Task: estimate the PBEsol+D3(BJ) result for ZnHgMg₂S₄(112̄0) surface [P3m1] (8.0 Å thin film) (remark: doubtful: it includes the strain energy of another functional's geometry).
Answer: surface energy per unit area 0.71 J m-2

Task: estimate the r2SCAN+rVV10 result for N replacing B in Co₆Ta₂B [Fm3̄m] (1 out of 4).
Answer: density of states within about 0.4 eV of the Fermi energy 0.492 states/eV per atom, M_tot per cell 0.078 μ_B and largest local magnetic moment (spin contribution) 0.579 μ_B

Task: estimate the HISS result for AuKS₃(001) surface [C2/c] (3.4 Å thin film).
Answer: calculated direct band gap 3.717 eV

Q: What does r2SCAN+rVV10 give for Ru replacing Mo (site 2 of 2) in β′-MoO₃ (1 out of 8) (remark: doubtful: it includes the strain energy of another functional's geometry)?
A: The energy of substitution is 5.65 eV.

Q: What does r²SCAN give for I substituting for Se in Ba2Zn2O2SeTe [P3m1] (1 in 4)?
A: The energy of substitution is 1.56 eV.

Q: What does vdW-DF2 give for a (110) slab of Al₄Co₅Fe (thickness ≈ 8 Å, Zn substituted for the outermost Al)?
A: The magnetic moment is 0.53 μB/atom.

Q: What does LDA (VWN) give for In replacing Zn in ZnRh₂ [I4/mmm] (1 out of 9)?
A: The density of states within about 0.4 eV of the Fermi energy is 1.143 states/eV per atom.

Q: What does HISS give for AgPd₂Y₄ [R3̄m]?
A: The density of states within about 0.4 eV of the Fermi energy is 0.597 states/eV per atom.

Q: What does r2SCAN+SOC give for AuZr₂C(001) surface [Cmcm] (7.0 Å thin film)?
A: The density of states within about 0.2 eV of the Fermi energy is 0.808 states/eV per atom.

Q: What does GGA-PBEsol give for W replacing Mo in Ni₅Mo [F4̄3m] (1 out of 4)?
A: The density of states within about 0.4 eV of the Fermi energy is 0.954 states/eV per atom.

Task: estimate the HSE result for a neutral Nb-on-Ge antisite in C40 NbGe₂ (Ge-rich limit, 27-atom supercell) (remark: doubtful: it includes the strain energy of another functional's geometry).
Answer: ΔE_f 2.50 eV

Q: What does vdW-DF3-opt2 give for CuSc₃Mg₃Ge₂ [P6̄2m]?
A: The density of states within about 0.2 eV of the Fermi energy is 0.397 states/eV per atom.

Q: What does HSE give for In replacing Ge (next to 3 Ir and 6 Mg) in IrMgGe [P6̄2m] (1 out of 9)?
A: The density of states within about 0.4 eV of the Fermi energy is 0.238 states/eV per atom.

Q: What does GGA-PBEsol give for NiNbGe [I4/mmm] (remark: without LO-TO splitting)?
A: The top zone-centre optical mode is 304 1/cm.

Task: estimate the r2SCAN+SOC result for a neutral Mg vacancy in Ir₃Mg [I4/mmm] (32-site supercell).
Answer: density of states within about 0.4 eV of the Fermi energy 0.726 states/eV per atom

Task: estimate the r²SCAN result for Ag replacing Cd in Cd₂OSe [I4̄2d] (1 out of 16).
Answer: a 5.612 angstrom, cell length c 10.92 angstrom, average distance from the impurity site to the 2 nearest atoms 2.312 angstrom and atomic volume change ΔΩ/Ω_0 -0.269 %

Task: estimate the HSE12 result for Rh₂CoZrTi₂ [I4mm] (remark: doubtful: it includes the strain energy of another functional's geometry).
Answer: energy of mixing ΔE_mix (reference states: Ti₂ZrCo₃ and Ti₂ZrRh₃, both in space group P4/mmm) -159.1 meV per atom

Q: What does BEEF-vdW give for Si replacing S in 2H-WS₂ [P6₃/mmc] (1 out of 16) (remark: doubtful: the moment doesn't fit the electron count, so bands are partly filled on this k-mesh)?
A: The M_tot per cell is 0.753 μ_B and the largest local magnetic moment (spin contribution) is 0.184 μ_B.

Q: What does GGA-PBEsol give for a neutral Ag-on-Y antisite (site 2 of 2) in AgPd₁₂Y₃ [P4/mmm] (32-site supercell)?
A: The density of states within about 0.4 eV of the Fermi energy is 0.763 states/eV per atom.

Task: estimate the GGA-PBEsol result for a (0001) film of Mg2Sc3Pd4 (about 9 Å thick (on the ordered crystal's own axes), with Zr for the outermost Sc).
Answer: density of states within about 0.2 eV of the Fermi energy 0.938 states/eV per atom

Task: estimate the HSE result for the (11-20) surface of HgZn4SeTe4 [R3m] (6.4 Å film).
Answer: mean nearest-neighbour distance 2.575 angstrom, slab thickness between the outermost nuclei 5.087 angstrom and shortest interatomic distance d_min 2.397 angstrom

Task: estimate the MS-PBEl result for BiMg₈(100) surface [I4/mmm] (4.9 Å thin film) (remark: doubtful: it includes the strain energy of another functional's geometry).
Answer: surface energy per unit area 0.75 J m-2

Q: What does DFT-LDA give for a neutral native Ti interstitial in Ti₂C [P3̄m1] (Ti-rich limit, 27-atom supercell) (remark: doubtful: it includes the strain energy of another functional's geometry)?
A: The ΔE_f is 2.65 eV.

Q: What does HSE give for Cr₂W₆V₃ [C2/m]?
A: The calculated energy gap is 0.00 eV.